Computed values

crystal, space group, theory, remark, result, observed
HfSi5N8, I-4, PET-OMat-S+D3(BJ) (machine-learned potential), -, volume 10.5 Å³ per atom, -
SnSi3O8, #5, GGA-PBEsol, -, a 7.218 Å; unit-cell parameter b 7.180 Å; cell length c 7.237 Å; density ρ 2.930 g/cm³; mean nearest-neighbor separation 1.651 Å; cell angle beta (conventional cell) 90.40 °, -
Cu, -, GGA-PBEsol, -, a 3.554 Å; density ρ 9.400 g/cm³; mean nearest-neighbor separation 2.513 Å, "a = 3.61 Å (cubic), density = 8.9 g/cm³ (fcc, 298 K)"
Ta2Se5, C2/m, LAK, doubtful: it includes the strain energy of another functional's geometry, E_f -0.50 eV per atom, -